With ωB97M-V//ωB97X-D3(BJ), we obtain for the gas-phase ion-pair formation e⁻ + SnCl(OH)2 → SnCl(OH)⁺ + OH⁻ + e⁻ (remark: not checked against measurements) a 0 K thermochemical limit for the reaction of 9.82 eV.
Calculations on a Pca2_1 ZrO2 (011) slab in vacuum (12 cation layers) (polar axis c, with 3 H2O taken up on each face and 1 × (H⁺ taken off on the positive face and H⁺ added on the negative face) per 38 Å² cell) with one-shot HSE06 on r²SCAN+rVV10 orbitals and geometries (remark: not checked against measurements; sensitive to the arrangement of H; the k-mesh can miss a band edge) yield an ionization energy at the positive polar face of 7.26 eV, an ionization potential (IP) of the negative polar face of 6.76 eV, an EA of the positively polarized surface of 1.73 eV, an EA of the negatively polarized surface of 1.23 eV and a calculated band gap E_g (counting any surface states) of 5.53 eV.
Calculations on the reaction RuO2(OH)(μ-O)* + H2 → RuHO(OH)2(μ-O)* on methylated amorphous SiO2 (a model of SiOCH), with 2.8 Si-CH3 and 1.4 OH per nm², carrying the product of C-H* + RuO4 → C-(RuO4·H)* (1.45 nm² cell) with r²SCAN+rVV10 (remark: one patch of a glass that a learned potential made; the slab may have a lower form) yield a d_H-O (new bond, product state) of 0.97 Å and a d_Ru-H (new bond, product state) of 1.59 Å.
Calculations on a surface O atom (bonded to Ir, and to Mo of the adsorbate; 0.8 Å above the adsorbate-free surface's top heavy atom) beside intact adsorbed MoF6 on Ir(111) with a quarter monolayer of O adsorbed at fcc hollows in a (2×2) pattern (coverage 0.98 per nm²) with PBEsol ΔSCF on r²SCAN+rVV10 geometries (remark: its lab check passed, but had no case like this; partly dissociated, with a bond stretched by over 18%; a bond of the surface opens) yield an O 1s binding energy (referenced to the Fermi level, calibrated to one measured line) of 530.47 eV.
With r²SCAN-D4/SMD//B3LYP-D4 with 12 explicit outer waters, we obtain for the substitution equilibrium [Ga(H2O)6]³⁺ + I⁻ ⇄ [GaI(H2O)5]²⁺ + H2O in aqueous medium (remark: the same calculation in ωB97M-V/SMD missed its lab check; the method's mean absolute error on like measurements is 1.9 log units) a log K for binding at 25 °C of -6.5.
With PBE0-D3(BJ)/SMD//B3LYP-D4 with no outer waters and a literature proton hydration energy, we obtain for the aqueous equilibrium [Si(C6H5O2)2(OH)2] ⇌ [Si(C6H4O2)2(OH)]⁻ + H2O + H⁺ (ligand, in any protonation state: catecholate) (remark: the same calculation in ωB97M-V/SMD missed its lab check; the method's mean absolute error on like measurements is 4.1 log units) an acidity constant pK_a at 25 °C of -2.2.
With HSE06 on r²SCAN geometries, we obtain for a Zn atom (bonded to 4 O at 1.92 to 2.32 Å) in amorphous Ga-Zn oxide (Ga:Zn = 1:1) (defect-free, quenched sample 2) (remark: such values missed their lab check; a learned potential made the glass) a nuclear quadrupole coupling constant C_Q of ⁶⁷Zn of 38.2 MHz.
With RPBE//rev-vdW-DF2, we obtain for MoH2 adspecies on the Si termination of tetragonal MoSi2(112) (remark: the same calculation in rev-vdW-DF2 missed its lab check) a formation energy with respect to solid Mo and gas-phase H2 of -0.17 eV.
Calculations on the electron-induced dipolar dissociation of gaseous CClI2 into Cl⁻ and CI2⁺ with PBE0-D3(BJ)//ωB97X-D3(BJ) (remark: not checked against measurements) yield a 0 K thermochemical limit for the reaction of 7.79 eV.
With ωB97M-V/SMD//B3LYP-D4, we obtain for the aqueous cleavage of the Hf-O bond of Hf(OH)3-OZr(OH)3 (a cluster model of doped or mixed HfO2) by HF2⁻ (3 further explicit waters, etchant at 1 mol/L, a path on which the metal first binds the new group) (remark: this method missed its lab check; includes the metal's uptake of water; the metal may hold too few waters; forms with a further bridge, which can be much lower, were left out) a ΔG(separated reactants → reactant complex) at 25 °C of -63.4 kJ mol⁻¹, a G_rel of the 1st TS (forming Hf–F bond, 25 °C, zero at separated reactants) of -45.3 kJ mol⁻¹, a free-energy difference at 25 °C (first intermediate, with the bond intact and a non-water entering group attached to the metal, minus separated reactants) of -104.8 kJ mol⁻¹, a ΔG_TS2 (Hf-F bond forming + H transfer, T = 25 °C, relative to the free reactants) of -64.1 kJ mol⁻¹, a G_rel of intermediate 2 after coordination of a new non-water ligand to the metal and before bond cleavage (25 °C, reference: separated reactants) of -142.9 kJ mol⁻¹ and a G(TS3, 2 H transfers) − ΣG(isolated reactants) at 25 °C of -104.9 kJ mol⁻¹.
With RPBE, we obtain for interstitial H in Al3Sc (Pm-3m) (remark: not checked against measurements) a formation energy above that of the most favorable H site, at the Al-rich extreme where the formation energy of a native defect falls to zero of 0.08 eV, a formation energy above that of the most favorable H site, at the Sc-rich extreme where the formation energy of a native defect falls to zero of 0.00 eV and a relative formation energy of H (most stable site = 0) at chemical potentials midway between the two limits of 0.00 eV.
Calculations on the same-plane divacancy V_2Se in freestanding 1L-GeSe (puckered phase) with r²SCAN+rVV10 (remark: the same atoms are lower as another defect; not checked against measurements) yield a neutral defect formation energy relative to bulk Se of 3.34 eV, a formation energy in charge state 0 with the chemical potentials at the Ge-rich limit of 3.00 eV and a formation energy in charge state 0 with the chemical potentials at the Se-rich limit of 3.34 eV.
Calculations on a single Cu atom adsorbed on Co(10-10) with r²SCAN+rVV10 (remark: this method missed its lab check on metal adatoms) yield an adsorption energy relative to the free atom (negative = bound) of -3.657 eV.
Calculations on wz-GaN:Ca,Ti with 25% Ca and 25% Ti as percentages of all cation sites (stress-free, one quasi-random Ga24Ca12Ti12N48 cell) with DFT-LDA (remark: the same calculation in r2SCAN+rVV10 missed its lab check) yield an ε_xx^∞ (x ⊥ c) of 6.64 and a high-frequency relative permittivity ε_∞ along c of 6.72.
With PBE0-D3(BJ)//ωB97X-D3(BJ), we obtain for the gas-phase ion-pair formation e⁻ + tBu-dad → (CH3)3CNCH⁺ + (CH3)3CNCH⁻ + e⁻ (parent molecule: 1,4-di-tert-butyl-1,4-diazabutadiene) (remark: not checked against measurements) a 0 K thermochemical limit for the reaction of 9.37 eV.
Calculations on one Cd atom on free-standing monolayer h-BN with a six-atom hole (one ring) whose 6 rim atoms each carry one H (where it lands, in a periodic sheet of 72 atoms) with r²SCAN+rVV10 yield a highest occupied molecular orbital (HOMO) energy with respect to the vacuum on the atom's side of the sheet of -5.74 eV and a LUMO energy relative to the vacuum level on the atom's side of -1.41 eV.
Calculations on substitutional chlorine on the oxygen site in wurtzite beryllium oxide (P63mc, #186) (charge +1, no free-carrier scattering, 1e20 defects/cm³) with r²SCAN + T-matrix and Boltzmann transport (remark: this method missed its lab check on dopants that give free carriers; the defect's scattering is probably a little low) yield a lattice thermal conductivity perpendicular to the c axis at 300 K of 193 W m⁻¹ K⁻¹ and a c-axis lattice thermal conductivity κ_L at 300 K of 196 W m⁻¹ K⁻¹.
With DD-RSH-CAM, we obtain for an interstitial cobalt atom in 2H-molybdenum disulfide a nearest-neighbour Co–S distance, charge state +2 of 2.21 Å, a nearest-neighbour Co–S distance, charge state +1 of 2.17 Å, a nearest-neighbour Co–S distance, charge state 0 of 2.18 Å and a nearest-neighbour Co–S distance, charge state -1 of 2.22 Å.
With r²SCAN on PBEsol geometries, we obtain for randomly placed Ti atoms on Ta sites in Ta2N (P-3m1) (3.0 per 100 lattice sites, or 5% of the Ta sites) a density of states at the Fermi level of 0.37 states/(eV atom).
Calculations on nickel hydride (NiH) (Fm-3m, #225) (r2SCAN structure) with r²SCAN + Boltzmann transport with a constant relaxation time (remark: this method missed its lab check on Hall coefficients for a constant mean free path) yield an ordinary Hall effect (OHE) coefficient at 295 K (weak field, negative for electrons) of -0.827 ×10⁻¹⁰ m³/C.
With PBEsol on HSE06 geometries, we obtain for an O vacancy (charge 0; 5.5 Å into the amorphous SiO2 from the interface; nearest its centre are Si at 1.3 Å, Si at 1.4 Å and O at 2.4 Å) in a stack of SiO2/Si(110) (remark: atoms' shifts narrowly missed their lab check; one small model of the interface) a defect-induced initial-state Si 2p CLS of a single atom at 1.3 Å from the centre of the defect of 0.04 eV, a defect-induced initial-state Si 2p CLS of a single atom at 1.4 Å from the centre of the defect of 0.02 eV, a defect-induced O 1s XPS binding energy shift in the initial-state approximation, averaged over 2 atoms located 2.4 Å from the center of the defect of 0.08 eV, a defect-induced initial-state O 1s binding-energy shift for one atom 2.5 Å from the defect center (lower-valued of 2 site types at that distance) of 0.03 eV, a defect-induced initial-state O 1s binding-energy shift for one atom 2.5 Å from the defect center (higher-valued of 2 site types at that distance) of 0.14 eV and a defect-induced O 1s XPS binding energy shift in the initial-state approximation, averaged over 2 atoms located 2.6 Å from the center of the defect of 0.02 eV.
Calculations on AlN in the flat-layer P6_3/mmc-type hexagonal structure (planarity imposed), 41.7% of cation sites occupied by Y (stress-free, one quasi-random Al28Y20N48 cell) with GGA-PBEsol (remark: not checked against measurements) yield an energy relative to the wurtzite-type (B4) structure of 123.5 meV per formula unit.
With r²SCAN, we obtain for an O atom (bonded to 1 In and 2 Ga; 2.68 Å from the defect) at an O vacancy holding one H (charge +1; as H on metal; the missing O was bonded to 3 Ga; nearest metals Ga at 1.8 Å, Ga at 2.2 Å, Ga at 2.3 Å, Ga at 2.8 Å and Ga at 3.4 Å) in amorphous In-Ga-O with In:Ga = 1:5 (remark: such values missed their lab check; a learned potential made the glass) a C_Q (e²qQ/h) of ¹⁷O of 5.49 MHz and an asymmetry parameter of the nuclear quadrupole interaction of 0.31.
With PBEsol on r²SCAN+rVV10 geometries, we obtain for an O–H⁺ bonded proton at the (010)-plane 180° domain wall in Pca2₁ orthorhombic HfO2 (with the tetragonal pattern kept and the polar layers in register, charge +1, defect at (0.25, 0.25, 0.25) of the non-polar parent's cell, 4-fold O site, one defect per 53 Å² of wall, wall moving with oxygen staying in its cation tetrahedron) (remark: not checked against measurements) a ΔE‡ for motion of the undefected domain wall, same area of wall of 0.234 eV.
With r²SCAN+rVV10, we obtain for the etch step *NbBr3 + *Br → NbBr4(g) (the Nb is an adatom, and takes Br from the terrace) on Nb(110) whose terrace holds 0.8 Br atoms per nm² (1.23 nm² cell) (remark: the saddle may be that of another motion) a zero-point correction to the activation barrier of 0.00 eV.
Calculations on LaNiSi2 (Cmcm, #63) (r2SCAN structure, axes c < a < b) with r²SCAN yield a ballistic conductance per unit area across the (111) plane of 0.533 ×10¹⁵ S/m².
Calculations on a pair of neutral Pd and In atoms in vacuum (lowest electronic state found, head-on collision, by centre-of-mass energy) with scalar-relativistic PBE0 (remark: not checked against measurements) yield a distance of closest approach r_0 at E = 1 eV of 1.953 Å, a distance of closest approach r_0 at E = 3 eV of 1.864 Å, a distance of closest approach r_0 at E = 10 eV of 1.693 Å, a distance of closest approach r_0 at E = 30 eV of 1.482 Å, a distance of closest approach r_0 at E = 100 eV of 1.215 Å and a distance of closest approach r_0 at E = 300 eV of 0.958 Å.
Calculations on the Mo vacancy on Si-terminated A15 Mo3Si(210) (ideal cut, lowest-energy termination) with GGA-PBEsol (remark: not checked against measurements; this ideal face wouldn't be stable in equilibrium) yield an E_f^eff at 300 °C (relative to stoichiometric bulk) of -0.24 eV.
Calculations on an O atom (bonded to 3 In and 1 Zn; 3.74 Å from the defect) at interstitial H (charge +1; as a hydroxyl; nearest metals Zn at 2.3 Å, In at 2.6 Å, In at 2.6 Å, Zn at 2.6 Å and In at 3.0 Å) in amorphous In-Ga-Zn-O (In:Ga:Zn = 4:2:3) with r²SCAN (remark: such values missed their lab check; a learned potential made the glass; the structure isn't a minimum in HSE06; includes a lasting rearrangement of the glass) yield a C_Q (e²qQ/h) of ¹⁷O of 2.34 MHz and an asymmetry parameter of the nuclear quadrupole interaction of 0.87.
With RPBE//rev-vdW-DF2, we obtain for Al(C2H5)Br on the γ-TiAl(110) surface terminated by Al (remark: the same calculation in rev-vdW-DF2 missed its lab check) an energy of formation from Al(s), HBr(g), CH4(g) and H2(g) of -0.28 eV.
Calculations on the gas-phase electron-impact dissociative ionization Ir(OH)3 + e⁻ → OH⁺ + Ir(OH)2 + 2e⁻ with r²SCAN-D4//ωB97X-D3(BJ) (remark: not checked against measurements; a ground state's spin is unsure) yield a 0 K thermochemical limit for the reaction of 16.32 eV.
Calculations on the gas-phase dissociation 1-C4F8 → CF2CFCF2 + CF3 (parent molecule: octafluoro-1-butene) with r²SCAN-D4//ωB97X-D3(BJ) (remark: not checked against measurements) yield a BDE at 0 K of 3.27 eV.